DFT results

At the r²SCAN level, cubic Mo3Ni (space group Pm-3n) shows an electronic density of states near the Fermi level (within about 0.4 eV) of 1.063 states/eV per atom, a shear modulus (VRH average) of 111.0 GPa, a modulus of elasticity (Hill average) of 292.1 GPa, an elastic tensor component C11 of 497.3 GPa, an elastic tensor component C12 of 147.2 GPa and an elastic tensor component C44 of 81.15 GPa.

According to PBEsol, Y substituting for Nb in Nb3Te (space group Pm-3n) (1 in 24) has an electronic density of states near the Fermi level (within about 0.4 eV) of 0.523 states/eV per atom.

According to PBEsol, hexagonal YAgAl (space group P-62m) has an electronic density of states near the Fermi level (within about 0.4 eV) of 0.596 states/eV per atom.

At the HSE06 level, a neutral Ti-on-Zr antisite in ZrTiNb2N4 (space group P3m1) (32-atom cell) shows an electronic density of states near the Fermi level (within about 0.4 eV) of 0.228 states/eV per atom.

According to r²SCAN+rVV10, orthorhombic Sc3Ni4Ge4 (space group Immm) has an electronic density of states near the Fermi level (within about 0.4 eV) of 0.503 states/eV per atom.

At the PBEsol level, neutral antisite Pt on the Ga sublattice in hexagonal CaPtGa (space group P-6m2) (cell size N_atoms = 36) shows an electronic density of states near the Fermi level (within about 0.4 eV) of 0.525 states/eV per atom.

According to PBEsol, Sc4SnGeO4 (space group Cmmm) has an electronic density of states near the Fermi level (within about 0.4 eV) of 0.199 states/eV per atom.

According to BEEF-vdW, monoclinic Sr6ZnIn (space group C2/m) has an electronic density of states near the Fermi level (within about 0.4 eV) of 0.952 states/eV per atom.

According to r²SCAN, orthorhombic BaNiGe3 (space group Fmm2) has an electronic density of states near the Fermi level (within about 0.4 eV) of 0.367 states/eV per atom.

At the r²SCAN level, neutral antisite Ti on the Pd sublattice in tetragonal TiNbPdZn (space group P4mm) (cell size N_atoms = 32) shows an electronic density of states near the Fermi level (within about 0.4 eV) of 0.827 states/eV per atom.

According to r²SCAN, PdAg3 (space group Pmmn) has an electronic density of states near the Fermi level (within about 0.4 eV) of 0.254 states/eV per atom.

According to r²SCAN-L, orthorhombic Mg3ZrPt2 (space group Pmc21) has an electronic density of states near the Fermi level (within about 0.4 eV) of 0.518 states/eV per atom.

According to HSE06, neutral antisite Si on the Co sublattice in cubic Co2AlSi (space group Fm-3m) (cell size N_atoms = 32) has an electronic density of states near the Fermi level (within about 0.4 eV) of 0.175 states/eV per atom, a spin polarisation of the electronic states near the Fermi level of 8.42 %, a net spin magnetization integrated over the cell of 12.05 μ_B and a max. atomic spin moment m_s of 1.029 μ_B.

According to LDA, substitutional Hf on the Ta site in cubic MgTaRu2 (space group Fm-3m) (dopant: Hf, 25%) (remark: doubtful: differences from other cells or methods may come from unequal k-meshes, smearings or other settings) has an electronic density of states near the Fermi level (within about 0.4 eV) of 0.760 states/eV per atom.

According to r²SCAN+rVV10, W2TiMoTe8 (space group Pmm2) has an electronic density of states near the Fermi level (within about 0.4 eV) of 0.412 states/eV per atom.

According to r²SCAN, substitutional Ti on the Hf site (15-fold site) in hexagonal Hf2Ni12P7 (space group P-6) (1 of 4 replaced) has an electronic density of states near the Fermi level (within about 0.4 eV) of 0.461 states/eV per atom.